First-principles data

PBEsol gives TiCrCN (R3m) (remark: not the ground state) an electronic DOS in a window of about ±0.2 eV centered on the Fermi energy of 0.748 states/eV per atom, an average v_F of 2.353 10⁵ m/s, a spin polarisation near the Fermi level of 43.28 % and a largest local spin magnetic moment μ_spin of 1.637 μB. PBE predicts that ordered In0.2Al0.8P (R3m) has a v_t (polycrystal) of 3.878 km s⁻¹ and a Debye characteristic temperature from elastic data of 459.1 K.